An ordered alloy formed by replacing 1 out of every 16 Ge atoms with Zn in Ge (Fd-3m, #227) (neutral Ge15Zn cell of symmetry F-43m, in shear on (111) along [11-2], other stresses relaxed) was studied in r²SCAN, where its distance between the Ge-Zn neighbours that the load stretches most (at 38.5% shear strain) equals 2.564 Å.